DFT results

Compound & Symmetry & System & experiment & Functional & Remark & Result \\
\hline
Ag1 Al4 Cu1 Ni6 & I4/mmm, tetragonal & - & - & r2SCAN meta-GGA & - & formation energy -0.40 eV per atom \\
Ba2 La1 O6 Ru1 & R-3, rhombohedral & Ge_Ru defect, sublattice concentration 1/4 & - & r²SCAN+rVV10 & not the ground state & net spin moment of the cell 8 μB; largest spin moment on one atom 1.612 μB \\
Cd4 S5 Se3 Sn2 & Pm, monoclinic & - & - & HSE06 hybrid DFT & - & density 4.538 g/cm³; mean distance to the nearest neighbour 2.472 Å; lattice constant a 6.873 Å; lattice constant b 8.603 Å; lattice constant c 6.933 Å; β of the conventional cell 104.6 ° \\
Sn1 V8 & - & (101)-oriented film, roughly 12 Å in thickness, a {310} face of the cubic parent, outermost tin substituted with silicon & - & HSE06 hybrid DFT & - & work function 3.54 eV \\
Al4 Ni1 Pt1 Ru2 & Cmmm, orthorhombic & - & - & SevenNet-l3i5 (machine-learned potential) & - & energy of mixing from RuPtAl2 and RuNiAl2 in the P4/mmm structure -4.642 meV/atom \\
ZrTi2Pd4Sb4 & I-42m & - & - & PET-MAD-S 1.6 (machine-learned potential) & - & elastic constant C44 46.10 GPa; highest zone-centre vibration of the computed cell 224.7 cm⁻¹; energy of mixing from Zr3Pd4Sb4 and Ti3Pd4Sb4 in the I-42m structure 8.704 meV/atom; Poisson's ratio (Hill average) 0.345; longitudinal speed of sound in a polycrystal 4.384 km/s; transverse speed of sound in a polycrystal 2.134 km/s \\
Ti2WRu & P4/mmm & (110) surface, 6.5 Å film & - & r2SCAN meta-GGA & - & work function 4.60 eV \\
Ge1 Si1 Ti2 V2 & P4mm, tetragonal & neutral Ge_Ti defect (next to 4 Ge and 1 Si), 24 atoms per supercell, pure elements as reference & - & DFT (PBEsol) & - & formation energy 3.40 eV \\
Mo3Te4 & R-3 & Cl substituting for Te (3-fold site), 1 in 16 & undoped Mo3Te4 (hR15, R-3): band gap 0 eV (a metal, no gap) & HSE06 hybrid DFT & - & calculated widest gap near the Fermi level 1.104 eV; calculated gap between filled and empty levels 0.000 eV \\
Ca2 Ge3 O8 (110) surface & C2/m, monoclinic & 10.3 Å thick film & - & HISS & - & ionization potential 8.39 eV \\
S1 Se1 Zn2 & I-42d, tetragonal & - & - & TM & - & volume 20.8 Å³ per atom \\
Pt1 S4 Se4 Sn3 & Pm, monoclinic & neutral Va_Sn defect (next to 2 S and 4 Se), 24 atoms per supercell, pure elements as reference & - & SCAN+rVV10 & doubtful: it includes the strain energy of another functional's geometry & formation energy 3.76 eV \\
At1 La3 O4 & P4/mmm, tetragonal & - & - & DFT (PBEsol) & - & calculated widest gap near the Fermi level 2.855 eV; calculated gap between filled and empty levels 2.855 eV \\
Ga2AlNP2 & I-4m2 & (100) surface, 5.5 Å film & - & HISS & - & electron affinity 4.46 eV \\
Ir4 Mo11 Ta1 & Immm, orthorhombic & closely spaced dopants & - & DFT (PBEsol) & - & density of states within about 0.4 eV of the Fermi level 1.038 states/eV per atom; interaction energy of the pair (negative for attraction) 0.138 eV \\
YRh5SnP2 & P4/mmm & Ga substituting for Sn, 1 in 4 & - & HSE06 hybrid DFT & - & substitution energy 0.39 eV \\